First-principles data

Crystal; Symmetry; Case; Theory; Remark; Density of states within about 0.2 eV of the Fermi level [states/eV per atom]
(10-10)-oriented AlY₄Zn₃ surface; No. 166; 7.2 Å film; r2SCAN; -; 0.943
(010)-oriented NSSc₄ surface; No. 12; 8.4 Å film; BEEF-vdW; -; 1.048
AuCaPtSr; -; (110) surface slab, about 8 Å thick, with Ag for the outermost Au; HSE06; -; 0.273
(010)-oriented AlLa₂Si surface; No. 38; 4.5 Å film; r2SCAN; doubtful; 1.119
CuGe2As3; Imm2; (100) surface, 5.9 Å film; HSE06; -; 0.309
(0001)-oriented In₇Mg₂ surface; No. 162; 7.3 Å film; r2SCAN+SOC; doubtful: the k-mesh, or the interpolation on it, may be too coarse; 0.464
CrNTa; No. 157; -; r2SCAN+rVV10; -; 0.626
(110)-oriented Au₂InSb surface; No. 123; 5.6 Å film; r2SCAN+SOC; doubtful; 0.429